Computed values

We ran RPBE-D3//r²SCAN+rVV10 on N2O on the 2×1 reconstructed Si(100) surface terminated by one F per dimer atom (coverage 0.85 per nm², reacted: split into N2 (unbound) and O (on Si), 1 N-O bond opened) (remark: not checked against measurements; other products may be lower) and found that its adsorption energy with surface reaction, referenced to the gas-phase molecule (exothermic negative) is -4.66 eV.
We ran transition-state theory on r²SCAN+rVV10 on the reaction O-[C3H9Si]* + Hf(NMe2)4 → O-Hf(NMe2)3* + [C3H9Si]NMe2 (Hf(NMe2)4 = tetrakis(dimethylamido)hafnium) at a full inhibitor layer of (dimethylamino)trimethylsilane (bound by SiMe3(NMe2) + H* → SiC3H9* + C2H7N; 3.4 per nm²), less one molecule per cell, on amorphous TiO2 surface with an OH density of 4.1 nm⁻² (1.46 nm² periodic slab, gas held at 10 Pa) (remark: not checked against measurements; an unconfirmed saddle; one patch of a glass that a learned potential made; with estimated vibrations) and found that its log10 of the prefactor of the reaction from the adsorbed state in s⁻¹ at 250 °C is 9.1 and its decadic logarithm of the rate coefficient in s⁻¹ for reaction out of the adsorbed state at 250 °C is -9.4.
We ran G0W0@r²SCAN on r²SCAN+rVV10 geometries on ZnO in the B4 (wurtzite) structure ((0001) film, εxx = εyy = +2%) (remark: the same calculation in HSE06 missed its lab check; an electronic state is unsure) and found that its theoretical band gap is 3.08 eV.
When a neutral Te atom on Si's site in H-covered Si(001)-2×1 (2.36 nm² cell) is calculated with RPBE//r²SCAN+rVV10 (remark: r2SCAN+rVV10 missed its lab check; includes a rearrangement of the surface), the E_seg(9→3), site below a dimer row, negative = favourable is -0.27 eV.
We ran rev-vdW-DF2 on the band of the Si-C stretch of CH3 bonded to Si (mixed with the rock of CH3 bonded to Ru and Si; one mode per cell) at the reacting site before the step Cl* + SiMe3* → SiMe3Cl (earlier: SiMe3Cl dissociates at its bond to Cl) on bare ruthenium (0001) substrate (1.0 nm² surface cell) (remark: such values missed their lab check in r2SCAN+rVV10) and found that its harmonic vibrational frequency is 649 1/cm.
When the reaction CH3CH* → CH3C* + H* on Sc/Si-terminated ScSi(010) (axes c < a < b) is calculated with RPBE//rev-vdW-DF2 (remark: not checked against measurements), the ΔE of reaction with adsorbates at infinite separation is -0.19 eV.
We ran r²SCAN+rVV10 on initially bare bixbyite In2O3(111), after adsorbing 1.7 HF per nm² (1.78 nm² cell) and found that its average Bader charge on added F atoms coordinated to 2 In is -0.79 e and its mean F-In bond length for added F bonded to 2 In is 2.250 angstrom.
When the reaction Si-CH3 + H2 → Si-H + CH4 of one molecule with one Si-CH3 bond in hydrogenated amorphous silicon carbonitride (a-SiCN:H, 39 at.% H, Si36N22C28H54 cell) (one representative bond, d(Si–C) = 1.87 Å, attacked Si bound to 1 H + 3 C, leaving C to 3 H + 1 Si, angles to the bond at C = 105°, 113°, 114°) is calculated with transition-state theory on r²SCAN+rVV10 (remark: not checked against measurements; the glass is a bond-switching model; other bonds change too; no tunnelling or back reaction), the log10 prefactor (s⁻¹, incl. ZPE term, 900 °C) is 9.8.
When an ordinary C–C bond in the vicinity of the interface of SiO2 with the polar surfaces of 4H-SiC (model 4) (1.1 Å into the 4H-SiC from interface 1, the Si face, (0001), of 4H-SiC against SiO2, at a site bonded to 1 C + 3 Si) is calculated with HISS (remark: one site in one model; shallow levels aren't counted; the defect moves or rebonds away from this site), the most stable defect charge state at the valence-band edge of 4H-SiC is 2 e and the equilibrium charge state at EF = EC in 4H-SiC is 0.00 e.
We ran r²SCAN on r²SCAN+rVV10 geometries on reacted EtCOOH (split into C3H5O2 (on Zr) and H (on O)) on (-111)-oriented monoclinic ZrO2 after surface hydroxylation (4.5 × 10¹⁴ OH/cm² in bridging sites) (θ = 0.75 nm⁻²) (remark: other products may be lower) and found that its vacuum level with the adsorbate relative to that of the adsorbate-free surface is 0.01 eV.
We ran rev-vdW-DF2 on Ni(CO) adsorbed on Al/Ni-terminated NiAl(110) (remark: this method missed its lab check) and found that its formation energy relative to Ni(s), CH4(g), H2O(g) and H2(g) is 1.98 eV.
We ran B2GP-PLYP-D3(BJ)//ωB97X-D3(BJ) on the gas-phase dissociative ionization e⁻ + GaCl(OEt) → Ga(OEt) + Cl⁺ + 2 e⁻ (remark: not checked against measurements) and found that its reaction threshold energy from thermochemistry at 0 K is 15.03 eV.